First-principles data

| Crystal | Symmetry | System | Theory | Remark | Result |
|---|---|---|---|---|---|
| vanadium tantalum oxide VTaO4 | Cmmm | (0 1 0)-oriented surface, 13.3 Å thin film | GGA-PBEsol | - | mean nearest-neighbor separation 1.946 Å; slab thickness between the outermost nuclei 12.67 Å; shortest interatomic distance 1.870 Å |
| ScAlO3 | R3c | neutral Al vacancy, 40-atom cell | LAK | - | total spin moment ms of the cell 3 μ_B; max. atomic spin moment ms 0.442 μ_B |
| titanium platinum silicide TiPtSi2 | Pmn2_1 | (0 1 0)-oriented surface, 10.9 Å thin film | GGA-PBEsol | - | E_vac − EF 4.16 eV |
| MoSeTe | Cm | sheet, 1 layer | vdW-DF-C09 | doubtful | E_vac − E_CBM 4.35 eV |
| Al3PAs2 | I-4m2 | neutral As vacancy, 54-atom cell, from the pure elements | r²SCAN | doubtful: it includes the strain energy of another functional's geometry | E_form 4.55 eV |
| ordered RuGe0.5Si0.5 | Pmn2_1 | - | GGA-PBE | - | N(E) within ~0.2 eV of EF 0.696 states/eV per atom |
| TiMoAl4 | Amm2 | Zn substituting for Al (site 3 of 4), 1 in 24 | r²SCAN | - | ΔE_sub 0.30 eV |
| BiSbSeTe2 | R3m | sheet, 1 layer | HSE | doubtful | IP 5.24 eV |
| TiSi3C4 | P3m1 | - | GGA-PBEsol | - | directional harmonic mean hole mass ⟨1/mh*⟩⁻¹ 0.604 mₑ; Hill-averaged shear modulus GH 96.93 GPa; VRH Young's modulus 251.0 GPa; elastic modulus C11 411.3 GPa; elastic modulus C12 111.1 GPa |
| tantalum tungsten nitride TaW2N3 | P-6m2 | neutral v_N (next to 3 Ta and 3 W), 24 atoms per supercell | r²SCAN | - | N(E) within ~0.4 eV of EF 0.357 states/eV per atom |
| Be2Zn3Se2Te3 | Cm | Sb_Te (site 2 of 3), 1 out of 9 | DFT-LDA | - | calculated ε(lowest unoccupied) − ε(highest occupied) 0.000 eV |
| Fe-Co-Ni compound FeCoNi | I4mm | (1 0 0)-oriented surface, 3.7 Å thin film | GGA-PBE | - | γ_surf 2.35 J m⁻² |